DFT results

LAK on r2SCAN geometries predicts that the 3C polytype of SiC (F-43m) with phosphorus substituting for 3.12% of the carbon at a dopant density of 1.5×10²¹ cm⁻³ (neutral dopants in a periodic supercell, undoped r2SCAN lattice parameters, without SOC) (remark: not checked against measurements) has an energy of the lowest split conduction-band-edge level in the doped crystal relative to the undoped edge of -0.387 eV, a spectral weight of the lowest CBM-derived level of 33 %, a shift of the second-lowest split CBM level upon doping of -0.042 eV and a Bloch spectral weight of the next-to-lowest level of the split CB edge of 66 %. LAK on r2SCAN geometries gives 3C-SiC (F-43m) with Ge on 1.56% of the C sites (7.6×10²⁰ cm⁻³) (periodic array of neutral dopants, at the undoped r2SCAN lattice, no spin-orbit coupling) (remark: not checked against measurements) an energy of the lowest split conduction-band-edge level in the doped crystal relative to the undoped edge of -0.131 eV, a spectral weight of the lowest CBM-derived level of 33 %, a shift of the second-lowest split CBM level upon doping of 0.029 eV and a Bloch spectral weight of the next-to-lowest level of the split CB edge of 66 %. TASK on r2SCAN geometries gives Ge:Al (Fd-3m, [Al] = 3.4×10²⁰ cm⁻³, 0.781% of Ge sites) (periodically repeated neutral dopants, lattice constants fixed at the undoped r2SCAN values, no SOC, L-point conduction band edge) (remark: not checked against measurements) an energy of the lowest split conduction-band-edge level in the doped crystal relative to the undoped edge of 0.019 eV, a spectral weight of the lowest CBM-derived level of 75 %, a shift of the second-lowest split CBM level upon doping of 0.093 eV and a Bloch spectral weight of the next-to-lowest level of the split CB edge of 20 %. TASK on r2SCAN geometries predicts that Si3Ge:Te (P-4m2, [Te] = 2.5×10²⁰ cm⁻³, 2.08% of Ge sites) (ordered alloy, neutral dopants in a periodic supercell, undoped r2SCAN lattice parameters, without SOC) (remark: not checked against measurements; its carriers are neither clearly free nor bound; the conduction band edge is ill-defined) has an energy of the lowest split conduction-band-edge level in the doped crystal relative to the undoped edge of -0.213 eV, a spectral weight of the lowest CBM-derived level of 79 %, a shift of the second-lowest split CBM level upon doping of 0.248 eV and a Bloch spectral weight of the next-to-lowest level of the split CB edge of 13 %. HSE06 on r2SCAN geometries gives InAs (F-43m) with O on 6.25% of the As sites (1.1×10²¹ cm⁻³) (periodic array of neutral dopants, at the undoped r2SCAN+rVV10 lattice, no spin-orbit coupling) (remark: not checked against measurements; its carriers are neither clearly free nor bound; the conduction band edge is ill-defined) an energy of the lowest split conduction-band-edge level in the doped crystal relative to the undoped edge of -0.858 eV, a spectral weight of the lowest CBM-derived level of 71 %, a shift of the second-lowest split CBM level upon doping of 1.512 eV and a Bloch spectral weight of the next-to-lowest level of the split CB edge of 23 %. TASK on r2SCAN geometries gives bulk GaN (P63mc) in which tellurium occupies 6.25% of the nitrogen positions (impurity density 2.7×10²¹ cm⁻³) (neutral dopants in a periodic supercell, undoped r2SCAN lattice parameters, without SOC) (remark: not checked against measurements; its carriers are neither clearly free nor bound; the conduction band edge is ill-defined) an energy of the lowest split conduction-band-edge level in the doped crystal relative to the undoped edge of -0.970 eV, a spectral weight of the lowest CBM-derived level of 47 %, a shift of the second-lowest split CBM level upon doping of 0.908 eV and a Bloch spectral weight of the next-to-lowest level of the split CB edge of 38 %. r2SCAN meta-GGA gives the 3C polytype of SiC (F-43m) with germanium substituting for 3.12% of the carbon at a dopant density of 1.5×10²¹ cm⁻³ (neutral dopants in a periodic supercell, undoped r2SCAN lattice parameters, without SOC) (remark: not checked against measurements) an energy of the lowest split conduction-band-edge level in the doped crystal relative to the undoped edge of -0.204 eV, a spectral weight of the lowest CBM-derived level of 32 %, a shift of the second-lowest split CBM level upon doping of 0.068 eV and a Bloch spectral weight of the next-to-lowest level of the split CB edge of 66 %. TASK on r2SCAN geometries predicts that As-substituted 4H-SiC (P63mc, 2.08% of C atoms replaced, dopant density 1.0×10²¹ cm⁻³) (charge-neutral periodic doping, hexagonal site bonded to 4 silicon atoms, cell fixed to the undoped r2SCAN lattice, dopant site symmetry 3m, no spin-orbit interaction) (remark: not checked against measurements; another form is close in energy, and other methods may prefer it) has an energy of the lowest split conduction-band-edge level in the doped crystal relative to the undoped edge of -0.388 eV, a spectral weight of the lowest CBM-derived level of 27 %, a shift of the second-lowest split CBM level upon doping of -0.006 eV and a Bloch spectral weight of the next-to-lowest level of the split CB edge of 71 %. TASK on r2SCAN geometries predicts that the 4H polytype of SiC (P6₃mc) in which nitrogen occupies 0.781% of the carbon sites (3.8×10²⁰ dopants per cm³) (charge-neutral periodic doping, hexagonal site bonded to 4 silicon atoms, cell fixed to the undoped r2SCAN lattice, dopant site symmetry 3m, no spin-orbit interaction) (remark: not checked against measurements; another form is close in energy, and other methods may prefer it) has an energy of the lowest split conduction-band-edge level in the doped crystal relative to the undoped edge of -0.060 eV, a spectral weight of the lowest CBM-derived level of 30 %, a shift of the second-lowest split CBM level upon doping of -0.017 eV and a Bloch spectral weight of the next-to-lowest level of the split CB edge of 66 %. HSE06 on r2SCAN geometries predicts that Ge:Sn (Fd-3m, [Sn] = 6.8×10²⁰ cm⁻³, 1.56% of Ge sites) (periodically repeated neutral dopants, lattice constants fixed at the undoped r2SCAN values, no SOC, L-point conduction band edge) (remark: not checked against measurements) has an energy of the lowest split conduction-band-edge level in the doped crystal relative to the undoped edge of -0.003 eV, a spectral weight of the lowest CBM-derived level of 74 %, a shift of the second-lowest split CBM level upon doping of 0.139 eV and a Bloch spectral weight of the next-to-lowest level of the split CB edge of 17 %. LAK on r2SCAN geometries gives InP (F-43m) at 6.25% Te occupancy of the P site (1.2×10²¹ Te atoms per cm³) (neutral dopants in a periodic supercell, lattice constants fixed at the undoped r2SCAN+rVV10 values, without SOC) (remark: not checked against measurements) an energy of the lowest split conduction-band-edge level in the doped crystal relative to the undoped edge of -0.050 eV, a spectral weight of the lowest CBM-derived level of 92 %, a shift of the second-lowest split CBM level upon doping of 0.478 eV and a Bloch spectral weight of the next-to-lowest level of the split CB edge of 7 %. TASK on r2SCAN+rVV10 geometries predicts that 2H-WS2 (P63/mmc) with Cl on 6.25% of the S sites (2.3×10²¹ cm⁻³) (bulk layered crystal, periodic array of neutral dopants, at the undoped r2SCAN+rVV10 lattice, no spin-orbit coupling) (remark: not checked against measurements; its carriers are neither clearly free nor bound; the conduction band edge is ill-defined) has an energy of the lowest split conduction-band-edge level in the doped crystal relative to the undoped edge of -0.480 eV, a spectral weight of the lowest CBM-derived level of 19 %, a shift of the second-lowest split CBM level upon doping of -0.188 eV, a Bloch spectral weight of the next-to-lowest level of the split CB edge of 31 %, a doping-induced shift of the third-lowest CBM sublevel of -0.067 eV and a spectral weight of the third-lowest level into which the conduction band edge splits of 30 %.